DFT results

Within LDA, the (010) surface of Rb2Au2SeTe (Amm2) (7.0 Å film) (remark: doubtful: the cells may differ in a second way, such as a distortion that only some of them made, so their differences needn't come from the stated change) is found to have an E_vac − E_VBM of 4.65 eV.
Within HLE17, the (11-20) facet of CsAcS2 (cesium actinium sulfide) (R-3m) (t_film = 4.4 Å) is found to have an E_vac − E_VBM of 5.46 eV.
The (11-20) facet of MgCu2Se2 (magnesium copper selenide) (R-3m) (t_film = 15.7 Å) was studied in HSEsol, where its E_vac − E_VBM equals 5.54 eV.
The (100) surface of KCaAs (P4/nmm) (5.1 Å film) was studied in r2SCAN+D3(BJ), where its E_vac − E_VBM equals 2.57 eV.
Within HSE06, the (110) facet of CuMoO4 (copper(II) molybdate) (Cmcm) (t_film = 9.6 Å) is found to have an E_vac − E_VBM of 6.06 eV.
Within r2SCAN+D3(BJ)-ATM, the (110) facet of BeCd2O3 (beryllium cadmium oxide) (Cmc21) (t_film = 5.0 Å) is found to have an E_vac − E_VBM of 5.57 eV.
Within r2SCAN+rVV10, the (11-20) facet of RbMgCrF6 (rubidium magnesium chromium fluoride) (P312) (t_film = 10.5 Å) is found to have an E_vac − E_VBM of 6.55 eV.
Within HSE06, ClO2SbSr (110) (P21/m) (t_film = 10.5 Å) is found to have an E_vac − E_VBM of 6.67 eV.